Calculated properties

According to r2SCAN+rVV10, bismuth oxyiodide (Cmcm) has a ΔH_f of -1.08 eV per atom. At the r²SCAN level, YPt2Sn (P63/mmc) shows a ΔH_f of -1.08 eV per atom. At the r²SCAN level, SrGe2 (P-3m1) shows a ΔH_f of -0.58 eV per atom. At the r2SCAN+U level, GaMnLiF₆ (P4₂nm) shows a ΔH_f of -3.01 eV per atom. At the r²SCAN level, PbBaAg₂Se₄ (I222) shows a ΔH_f of -0.77 eV per atom. At the r2SCAN+rVV10 level, HgTl₂F₄ (Cmmm) shows a ΔH_f of -1.72 eV per atom. At the PBE level, GaIr₅Sc₂B₂ (P4/mbm) shows a ΔH_f of -0.82 eV per atom. At the r²SCAN level, AgMn₂Sr₂As₃ (P3m1) shows a ΔH_f of -0.90 eV per atom. At the r²SCAN level, Sr3CoO5 (P-3) shows a ΔH_f of -2.45 eV per atom. According to r²SCAN, Cs₅N₃Se₂ (I4/mcm) has a ΔH_f of -0.77 eV per atom. According to r²SCAN, Pd₂AgKF₆ (Pmn2₁) has a ΔH_f of -1.72 eV per atom. At the r2SCAN+rVV10 level, CaRb₄Cl₆ (R3̄c) shows a ΔH_f of -2.46 eV per atom. At the r2SCAN+U+rVV10 level, Cr₄K₃F₁₂ (R3̄) shows a ΔH_f of -2.92 eV per atom. According to r²SCAN, Th2VS5 (C2/c) has a ΔH_f of -2.07 eV per atom. At the r²SCAN level, ZrOSe (P4/nmm) shows a ΔH_f of -2.60 eV per atom. At the r2SCAN+U level, Ni₃Ca₂F₁₂ (P1) shows a ΔH_f of -2.76 eV per atom.